Simulation summary

Q: What does r2SCAN meta-GGA give for the 4H polytype of SiC (P6₃mc) in which oxygen occupies 1.56% of the silicon sites (7.6×10²⁰ dopants per cm³) (periodic array of neutral dopants, site beside 4 C (hexagonal), at the undoped r2SCAN lattice, site symmetry m, no spin-orbit coupling) (remark: not checked against measurements; another form is close in energy, and other methods may prefer it)?
A: The total magnetization per dopant atom is 2 Bohr magnetons, the magnetic moment of the oxygen atom is 0.13 Bohr magnetons and the magnetic moment on the ligands of O is 0.79 Bohr magnetons.

Task: estimate the LAK on r2SCAN geometries result for 4H-SiC (P63mc) with Tl on 6.25% of the Si sites (3.0×10²¹ cm⁻³) (periodic array of neutral dopants, site beside 4 C (hexagonal), at the undoped r2SCAN lattice, site symmetry 3m, no spin-orbit coupling) (remark: not checked against measurements; another form is close in energy, and other methods may prefer it; its carriers are neither clearly free nor bound).
Answer: total magnetization per dopant atom 0.55 Bohr magnetons, magnetic moment of the thallium atom 0.07 Bohr magnetons and magnetic moment on the ligands of Tl 0.28 Bohr magnetons